First-principles data

r²SCAN on HSE06 geometries gives the Ti-Sr pair (TiHf–SrHf) in m-HfO₂ (charge -1, spin 1/2, about C1 symmetry, nucleus: Sr with 7 O at 2.27 to 2.55 Å, part of the defect, 4.45 Å from the atom with the most spin) (remark: this charge is never the stable one; the sign means little, as η is near 1) a ⁸⁷Sr QCC (eQV_zz/h) of 87.3 MHz.

DD-PBE0 on HSE06 geometries gives Sr incorporated on the Hf sublattice (SrHf) in hafnium zirconium oxide (HfZrO₄) (space group Pc) (polar orthorhombic phase, Hf and Zr in alternate (001) planes, charge -1, spin 1/2, about C1 symmetry, nucleus: Sr with 8 O at 2.32 to 3.06 Å, part of the defect, 2.34 Å from the atom with the most spin) (remark: this charge is never the stable one) a ⁸⁷Sr QCC (eQV_zz/h) of -56.8 MHz and a Voronoi atomic spin population ρ of 0.021 electrons.